Within harmonic transition-state theory on optB88-vdW//rev-vdW-DF2, cleavage of Si3H8* into SiH3SiH2SiH2* + H* on a TaSi2(10-12) slab terminated by Si and pre-covered by 3.9 N(CH3)2 per nm² (in-plane cell area 1.53 nm²) (remark: the same calculation in rev-vdW-DF2 missed its lab check on clean surfaces' barriers; the surface itself rearranges; the layer rearranges into a higher form than its reference, and a lower one may exist; any barrier to entering the layer is left out) is found to have a log10(sr) at 300 °C, with sr the reactive sticking coefficient without blocking by the layer of -8.9. An H atom (neighbours In at 1.78 Å (which has 4 O), In at 2.00 Å (5 O); nearest O at 2.55 and 2.58 Å) at an O vacancy holding one H (charge -1; as H on metal; the missing O was bonded to 3 In; nearest metals In at 1.9 Å, In at 2.0 Å, In at 2.7 Å, Zn at 3.0 Å and Zn at 3.1 Å) in amorphous indium zinc oxide with an atomic In:Zn ratio of 2:1 was studied in LAK on r2SCAN geometries (remark: such values missed their lab check, which had only other elements; a learned potential made the glass; it may ionize in a larger cell; metals trap two of the electrons, and in HSE06 such forms are almost never as stable as charge +1), where its ²H NMR quadrupolar coupling parameter C_Q equals 0.063 MHz and its ηQ equals 0.26.